TPSS gives a freestanding sheet of cadmium(II) bromide (CdBr₂) (keeping the HgBr₂ lattice) a calculated band gap E_g of 3.3 eV. DFT (PBEsol) gives SiSn [R3m] (remark: doubtful: the gap is so narrow that the bands may be inverted) a conduction-band effective mass of 0.12 m_e. PET-MAD-S 1.6 (machine-learned potential) predicts that AuInSe₂ [P3m1] has a compression modulus of 44 GPa. DFT (PBE) predicts that N₅Nb₈ [Cmmm] has a lattice parameter a of 6.130 Å, a lattice parameter b of 8.786 Å, a lattice parameter c of 6.157 Å, a crystal density of 8.146 g/cm3 and a mean nearest-neighbor separation of 2.176 Å. DFT (r2SCAN) gives ordered Zr₀.₅Hf₀.₅O₂ [Pmmn] a conduction-band effective mass of 1.00 m_e. DFT (PBEsol) gives La2Ag4AlGa [R-3m] (remark: doubtful: it includes the strain energy of another functional's geometry) a ΔE_f of -0.3 eV per atom. MACE-MPA-0 (machine-learned potential) predicts that ScTaO4 [P21] has a ΔE_f of -3.3 eV per atom. PBE+D3(BJ) gives Al2SeS [R3m] a compression modulus of 32 GPa.